1. dimerized Si(100) (2×1) with a monolayer of Cl, one on each dimer atom, surface Si atom (bonded to 3 Si, and to N of the adsorbate; 1.7 Å below the adsorbate-free surface's top heavy atom) beside reacted Al(NMe2)3 (turned into C6H18AlClN3 (with Cl from the slab, on Si)), surface concentration Γ = 0.85 nm⁻²: r2SCAN+rVV10 (remark: other products may be lower) shortest bond length Si-Si 2.39 Å, longest bond length Si-Si 2.47 Å, bond length Si-N (to the adsorbate) 1.85 Å